Calculations on the Rh interstitial (Rh_i) in 4H-silicon carbide (4H polytype, charge +3, atom: Rh with 6 C at 2.16 to 2.20 Å and 6 Si at 2.18 to 2.67 Å, part of the defect) with r²SCAN ΔSCF (remark: such values missed their lab check, which had only other elements) yield an initial-state part of the Rh 3d shift (relative to interstitial Rh at charge -1) of 4.40 eV.